MgZn$_{2}$F$_{6}$ in P-31m, at 12 GPa by GGA-PBEsol → total (electronic + ionic) dielectric constant 7.1
La2Rh3Pt in R-3m by r2SCAN meta-GGA → electrical resistivity at 300 K 42.0 μΩ-cm
M'-LuTaO$_{4}$ by PET-OMAD-S (machine-learned potential) → bulk modulus 123 GPa
Ba$_{2}$MgBi$_{2}$ in Cmc2$_{1}$ by PET-MAD-S 1.6 (machine-learned potential) → E$_{form}$ -1.03 eV/atom
Cu$_{8}$Ag in I4/mmm by r2SCAN meta-GGA → density of states within about 0.2 eV of the Fermi energy 0.290 states/eV per atom
Mg$_{6}$AlIn in P4/mmm by PET-OMat-S (machine-learned potential) (remark: without LO-TO splitting) → ω$_{max}$(Γ) 247 1/cm
Ge$_{6}$MoWCo$_{4}$ in I4/mmm by PET-OMat-S (machine-learned potential) → E$_{form}$ 0.10 eV/atom
TaNbCo$_{6}$ in P4/mmm by r2SCAN meta-GGA → calculated electronic band gap 0.00 eV
2H-BaNiO₃, ε_biax = +3% in the (0001) plane by GGA-PBEsol → calculated minimum direct band gap 1.222 eV
Sr2Pt2Ga in C2/m by GGA-PBEsol → calculated electronic band gap 0.00 eV
GaAl4As3Sb2 in R3m by r2SCAN meta-GGA (remark: without LO-TO splitting) → ω$_{max}$(Γ) 375 1/cm
KNbSe3 in R-3 by r2SCAN+D3(BJ) → E$_{form}$ -1.05 eV/atom
Ba$_{2}$SrLu$_{4}$O$_{9}$ in R3 by PBEsol+D3(BJ) → calculated electronic band gap 3.47 eV
wurtzite AlSb by TM → total energy per atom referenced to the zinc-blende (B3) structure 5.53 meV/atom
NiPt$_{3}$As$_{8}$ in R-3 by SevenNet-l3i5 (machine-learned potential) → E$_{form}$ -0.46 eV/atom
SrLa$_{2}$O$_{4}$ in C2/m by r2SCAN+D3(BJ) → E$_{form}$ -3.38 eV/atom
quaternary Heusler MnCoNiSn, +1% equibiaxial strain in (001) by r2SCAN meta-GGA → lowest optical-branch frequency at the BZ center (negative for an imaginary mode) 187.9 1/cm
Mg$_{2}$SeTe in R-3m, uniaxially strained by +1% along [1-100], zero transverse strain by r2SCAN meta-GGA → lowest optical-branch frequency at the BZ center (negative for an imaginary mode) 73.18 1/cm
Al$_{4}$NP$_{2}$As in Pmm2 by GGA-PBEsol (remark: without LO-TO splitting) → ω$_{max}$(Γ) 514 1/cm
SnGe in Imm2, +1.12% shear strain between [010] and [100] by PET-MAD-S 1.6+D3(BJ) (machine-learned potential) (remark: without LO-TO splitting) → ω$_{max}$(Γ) 250 1/cm
Lu$_{2}$ScSn$_{3}$O$_{6}$ in C2/m by HISS → density of states within about 0.4 eV of the Fermi energy 0.106 states/eV per atom
BaSr2CaTe4 in P2/m by r2SCAN meta-GGA → directionally averaged hole effective mass (harmonic mean) 0.386 m_0
Ga$_{7}$P$_{3}$As$_{3}$Sb in R3m, [0001] axis strained uniaxially by +2.4% by r2SCANh → calculated minimum direct band gap 0.497 eV, E$_{strained}$ − E$_{unstrained}$ 5.986 meV/atom, longitudinal stress in uniaxial tension (+) or compression (−) 3.577 GPa
Zn$_{3}$PtGa$_{4}$ in P4/mmm by vdW-DF2 (remark: doubtful: it relaxed to a cell whose proportions differ from the given one's by over 8%) → density of states within about 0.2 eV of the Fermi energy 0.470 states/eV per atom